| Formula | Symmetry | Case | Method | Remark | Calculated VBM–CBM gap [eV] | measured |
|---|---|---|---|---|---|---|
| Zr2Ag3 | I4/mmm | (110) surface, 7.1 Å film | HSE06 | - | 0.0 | - |
| GaAl<sub>3</sub>P<sub>3</sub>Bi | No. 8 | - | GGA-PBEsol | - | 0.0 | - |
| Cd4SSeTe2 | Pmmm | - | r²SCAN | - | 0.0 | - |
| (1 1 0) intermetallic ZrNi<sub>5</sub>Al<sub>4</sub> surface | No. 123 | 8.2 Å film | r²SCAN | - | 0.0 | - |
| intermetallic Ti<sub>4</sub>Mo<sub>3</sub> | - | (10-11) slab, about 11 Å thick ({433} on the underlying cubic axes), with Hf for the outermost Ti | r²SCAN | - | 0.0 | - |
| V<sub>2</sub>Cr<sub>2</sub>GaSe<sub>8</sub> (vanadium chromium gallium selenide) | No. 44 | (1 1 0) facet, 15.1 Å film | HSEsol | - | 1.1 | - |
| Li3SbNi2O6 | C2/m | (010) surface, 4.5 Å film | LDA+U | - | 1.5 | - |
| Cs<sub>2</sub>KAu<sub>3</sub>C<sub>6</sub> (cesium potassium gold carbide) | No. 12 | - | revPBE0 | - | 3.6 | - |
| (10-10) intermetallic Mg<sub>2</sub>Ga surface | No. 189 | 20.1 Å film | GGA-PBEsol | - | 0.0 | - |
| (1 0 1) intermetallic NbSn<sub>2</sub> surface | No. 140 | 8.6 Å film | r²SCAN+rVV10 | - | 0.0 | bulk NbSn2 (Fddd): band gap 0 eV (a metal, no gap) |
| Ca<sub>3</sub>RhIn<sub>3</sub>Ge<sub>2</sub> (calcium rhodium indium germanide) | No. 189 | (10-10) facet, 19.0 Å film | HSE06 | - | 0.0 | - |
| Ga4AlAs3Sb2 | Cm | - | GGA-PBEsol | - | 0.0 | - |
| PuSi | Pnma | - | HSE06 | - | 0.0 | - |
| intermetallic Co<sub>7</sub>Ni | No. 225 | - | GGA-PBEsol | - | 0.0 | - |
| (11-20) intermetallic Pt<sub>2</sub>AuCu surface | No. 194 | 4.1 Å film | GGA-PBEsol | - | 0.0 | - |
| CoCl<sub>3</sub> (cobalt chloride) | No. 162 | 2D form, 1 layer | HISS | - | 4.1 | - |
| ZrOsAs (zirconium osmium arsenide) | No. 189 | (10-10) facet, 22.7 Å film | r²SCAN | - | 0.0 | bulk ZrOsAs (C22 (Fe2P type), P-62m): band gap 0 eV (a metal, no gap) |
| Cu2Al2S3Te | C2 | - | evGW0@r²SCAN | - | 2.1 | - |
| Sc4RhGa3 | - | (110) film, about 9 Å thick, with Al for the outermost Ga | GGA-PBEsol | - | 0.0 | - |
| (0 1 0) intermetallic Co<sub>4</sub>Pt<sub>3</sub>Ni surface | No. 71 | 5.6 Å film | HSE06 | - | 0.0 | - |
| intermetallic HfFeNi<sub>4</sub> | No. 160 | - | HSE12s | doubtful: the cell isn't fully relaxed | 0.0 | - |
| (1 0 0) intermetallic Co<sub>4</sub>Ni<sub>5</sub> surface | No. 139 | 14.7 Å film | r²SCAN+rVV10 | - | 0.0 | - |
| Hf2SrBaO6 | Pm | - | HSE06 | - | 4.9 | - |
| Pt3Ni2Au | P4/mmm | (110) surface, 5.8 Å film | PBEsol+DMFT | - | 0.0 | - |